r2SCAN+U run on Cu2Ta4O11 (C2/c) finished: shear modulus = 49 GPa, Young's modulus = 135 GPa
DFT (r2SCAN) run on Zn3DyCaNaO6 (P212121) finished: shear modulus = 61.4 GPa, Young's modulus = 156 GPa
DFT (r2SCAN) run on Nd3SrTe4 (R-3m) finished: shear modulus = 25 GPa, Young's modulus = 64 GPa
r2SCAN+rVV10 run on Sb2O3F3 (Amm2) finished: shear modulus = 27 GPa, Young's modulus = 72 GPa
DFT (r2SCAN) run on Zn2Cu2Ca3P4 (P-3m1) finished: shear modulus = 54 GPa, Young's modulus = 132 GPa
r2SCAN+rVV10 run on HfHg3Te2Br6 (P-3m1) finished: shear modulus = 8 GPa, Young's modulus = 22 GPa
DFT (r2SCAN) run on Ga2PtTe2 (R-3m) finished: shear modulus = 14 GPa, Young's modulus = 37 GPa
DFT (r2SCAN) run on Ni2Co3Fe3 (Pmmm) finished: shear modulus = 74 GPa, Young's modulus = 197 GPa
DFT (r2SCAN) run on Sr2NiPdH6 (Fm-3m) finished: shear modulus = 31 GPa, Young's modulus = 82 GPa
DFT (r2SCAN) run on Co2DyB2 (I4/mmm) finished: shear modulus = 116 GPa, Young's modulus = 280 GPa
DFT (r2SCAN) run on PdBr2 (R-3) finished: shear modulus = 4 GPa, Young's modulus = 11 GPa
r2SCAN+U run on Ni2Tl2O7 (Fd-3m) finished: shear modulus = 99 GPa, Young's modulus = 256 GPa
r2SCAN+rVV10 run on Ce2Rb2S5 (Cmce) finished: shear modulus = 21 GPa, Young's modulus = 54 GPa
r2SCAN+U run on NiK2F5 (Pnma) finished: shear modulus = 23 GPa, Young's modulus = 60 GPa
r2SCAN+U run on Cu2N4H12SO4 (I-42d) finished: shear modulus = 6 GPa, Young's modulus = 18 GPa
DFT (r2SCAN) run on PtGe2S (P21/c) finished: shear modulus = 50 GPa, Young's modulus = 129 GPa